DFT results

HfCuGe₂ in P4/nmm, No. 129 was studied in r2SCAN, where its density equals 9.97 g cm⁻³, its E_compound − E_competing phases equals -3 meV atom⁻¹, its cohesive energy per atom equals 4.92 eV per atom and its electronic DOS g(EF) equals 0.36 per eV per atom.

Within r²SCAN+rVV10, RbB2F7 in P1 is found to have a density of 2.73 g cm⁻³ and a cohesive energy per atom of 5.12 eV per atom.

Within r2SCAN, ScTaC₂ in P4/mmm, No. 123 is found to have a density of 9.00 g cm⁻³, a cohesive energy per atom of 7.57 eV per atom and an electronic DOS g(EF) of 0.16 per eV per atom.

Within r2SCAN, Tc₂FeP₄ in Cm, No. 8 is found to have a density of 6.49 g cm⁻³, a cohesive energy per atom of 4.87 eV per atom and an electronic DOS g(EF) of 0.36 per eV per atom.

BaRhH2 in Cmcm was studied in r²SCAN+rVV10, where its density equals 5.85 g cm⁻³, its E_compound − E_competing phases equals 54 meV atom⁻¹, its cohesive energy per atom equals 3.68 eV per atom and its electronic DOS g(EF) equals 0.18 per eV per atom.

Within r2SCAN, LaGa₂ in P6/mmm, No. 191 is found to have a density of 6.43 g cm⁻³ and an electronic DOS g(EF) of 0.45 per eV per atom.

Cs₂PdCl₄F in Amm2, No. 38 was studied in r2SCAN, where its density equals 3.55 g cm⁻³, its E_compound − E_competing phases equals 16 meV atom⁻¹, its cohesive energy per atom equals 3.15 eV per atom and its electronic DOS g(EF) equals 0.06 per eV per atom.

Within r2SCAN, ScC (scandium monocarbide) in Cmcm, No. 63 is found to have a density of 3.65 g cm⁻³, an E_compound − E_competing phases of 348 meV atom⁻¹, a cohesive energy per atom of 6.07 eV per atom and an electronic DOS g(EF) of 0.39 per eV per atom. When ScC (Fm-3m) is measured, the density is 3.59 g/cm³.

Within r²SCAN+rVV10, CsPdCl₃ in Ibam, No. 72 is found to have a density of 3.86 g cm⁻³, an E_compound − E_competing phases of 48 meV atom⁻¹ and a cohesive energy per atom of 3.22 eV per atom.

Within r2SCAN, Mn₂Fe₂N in P4/mmm, No. 123 is found to have a density of 6.67 g cm⁻³, an E_compound − E_competing phases of 106 meV atom⁻¹, a cohesive energy per atom of 4.31 eV per atom and an electronic DOS g(EF) of 0.41 per eV per atom.

Within r²SCAN+U, Li₂FeF₅ in Cm, No. 8 is found to have a density of 3.21 g cm⁻³ and an E_compound − E_competing phases of 43 meV atom⁻¹.

Within r2SCAN, CdInBr₃ in Pm3̄m, No. 221 is found to have a density of 4.76 g cm⁻³, an E_compound − E_competing phases of 90 meV atom⁻¹ and a cohesive energy per atom of 2.35 eV per atom.

Within r²SCAN+rVV10, Sr₃GeS₄ in Cm, No. 8 is found to have a density of 3.66 g cm⁻³, an E_compound − E_competing phases of 56 meV atom⁻¹ and a cohesive energy per atom of 4.69 eV per atom.

Within r2SCAN, Li₂CdSb in Fm3̄m, No. 225 is found to have a density of 5.32 g cm⁻³, a cohesive energy per atom of 2.13 eV per atom and an electronic DOS g(EF) of 0.24 per eV per atom.

KYS2 in R-3m was studied in r²SCAN+rVV10, where its density equals 3.13 g cm⁻³, its E_compound − E_competing phases equals -213 meV atom⁻¹ and its cohesive energy per atom equals 5.06 eV per atom.

Within r²SCAN+rVV10, AlPO₄ (aluminum phosphate) in C222₁, No. 20 is found to have a density of 2.46 g cm⁻³, an E_compound − E_competing phases of 16 meV atom⁻¹ and a cohesive energy per atom of 5.99 eV per atom. Experimentally, it has a density of 2.28 g/cm³ (orthorhombic (pseudotetragonal), calculated from X-ray cell).

CdAlSbTe in P3m1, No. 156 was studied in r2SCAN, where its density equals 5.04 g cm⁻³, its E_compound − E_competing phases equals 22 meV atom⁻¹ and its cohesive energy per atom equals 2.77 eV per atom.

MgHgP2S6 in R3 was studied in r²SCAN+rVV10, where its density equals 3.72 g cm⁻³ and its E_compound − E_competing phases equals 11 meV atom⁻¹.

Within r²SCAN+rVV10, Cs₂CaBr₄ in I4/mmm, No. 139 is found to have a density of 3.68 g cm⁻³, an E_compound − E_competing phases of 8 meV atom⁻¹ and a cohesive energy per atom of 3.58 eV per atom.

Within r2SCAN, K₂TeSe₂ in Pmmn, No. 59 is found to have a density of 3.75 g cm⁻³, an E_compound − E_competing phases of 15 meV atom⁻¹ and a cohesive energy per atom of 2.76 eV per atom.

CaTaN2 in P63/mmc was studied in PBEsol, where its density equals 8.77 g cm⁻³ and its electronic DOS g(EF) equals 0.33 per eV per atom.

LaPd₂In in P6₃/mmc, No. 194 was studied in r2SCAN, where its density equals 8.76 g cm⁻³, its E_compound − E_competing phases equals -9 meV atom⁻¹, its cohesive energy per atom equals 4.48 eV per atom and its electronic DOS g(EF) equals 0.49 per eV per atom.

Within r2SCAN, Ta2N3 in P-4m2 is found to have a density of 13.14 g cm⁻³, an E_compound − E_competing phases of 43 meV atom⁻¹, a cohesive energy per atom of 7.30 eV per atom and an electronic DOS g(EF) of 0.20 per eV per atom.

Within r2SCAN, Mg2CuAsS in P3m1 is found to have a density of 3.47 g cm⁻³, an E_compound − E_competing phases of 63 meV atom⁻¹ and a cohesive energy per atom of 3.50 eV per atom.